{"formula": "AlAs", "sg": "F-43m", "case": "in uniaxial strain normal to (111), lateral lattice held", "xc": "r2SCAN", "distance between the Al-As neighbours that the load stretches most (at 15% tensile strain) [Å]": 2.809, "distance between the Al-As neighbours that the load stretches most (at 16.5% tensile strain) [Å]": 2.867, "distance between the Al-As neighbours that the load stretches most (at 18% tensile strain) [Å]": 2.925, "distance between the Al-As neighbours that the load stretches most (at 21% tensile strain) [Å]": 3.065}